compound	space group	system	theory	formation energy [eV per atom]	experiment
Ba2CaPbH2	Cmcm	-	DFT (PBE)	-0.54	-
Cu2CrSe4	P-42m	-	r2SCAN+rVV10	-0.29	-
Cu2MnVS4	Pm	-	DFT (r2SCAN)	-0.79	-
rock salt LiBr	-	-	hybrid DFT (HSE06)	-1.67	formation enthalpy -83.7 kcal/mol (single crystal, 298 K)
KMn₄P₃	No. 123	-	r2SCAN+rVV10	-0.63	-
SrPbBr₄	No. 141	-	r2SCAN+rVV10	-1.71	-
hexagonal La₂O₃	No. 164	-	DFT (PBE)	-3.39	formation enthalpy -1793.7 kJ/mol, or -3.7181 eV/atom (A-type hexagonal)
Rb₂PaWO₆	No. 225	-	hybrid DFT (HSE06)	-2.57	-
K₄HgAs₂	No. 166	-	DFT (PBE)	-0.46	-
K2AgCuF6	P21/c	-	r2SCAN+rVV10	-2.27	-
ReClF₄	No. 8	-	r2SCAN+rVV10	-1.98	-
LaAsO₃	No. 11	-	DFT (r2SCAN)	-2.66	-
Nb₂VRe	No. 225	-	DFT (r2SCAN)	-0.22	-
SbSeOF₇	No. 2	-	r2SCAN+D4	-2.00	-
Th₂OCl	No. 129	-	r2SCAN+rVV10	-2.07	-
Na₂Lu₂FeO₅	No. 1	-	r2SCAN+U	-2.78	-
LiCrSnO₄	No. 74	-	DFT (r2SCAN)	-2.15	-
Cu₂PtI₄	No. 2	-	HSE06+D3	-0.18	-
Pb₃Ta₄O₁₃	No. 160	-	r2SCAN+rVV10	-2.67	-
Rb₂LiWCl₆	No. 187	-	DFT (r2SCAN)	-1.72	-
DyPd₂Sn	No. 225	-	DFT (PBE)	-0.86	-
BaNi₂BeGe	No. 63	no spin	r2SCAN+rVV10	-0.22	-
NaCuMgTe₂	No. 160	-	DFT (r2SCAN)	-0.76	-
NaAuS	No. 70	-	DFT (r2SCAN)	-0.79	-
SiNH₂Cl₆	No. 1	-	r2SCAN+D4	-0.82	-
Zn8(ClO4)(NO3)15	R3	-	r2SCAN+rVV10	-0.60	-
VMo₄B₁₅	No. 187	-	DFT (PBE)	-0.35	-
SrTeO₄	No. 60	-	r2SCANh	-1.95	-
Ba₂FeSbO₆	No. 156	-	DFT (r2SCAN)	-2.34	-
Li₂EuSb₂	No. 129	-	DFT (PBE)	-0.76	-
Ho₃IO₈	No. 166	-	DFT (PBE)	-2.33	-
HoLuS2	R-3m	-	DFT (PBE)	-1.90	-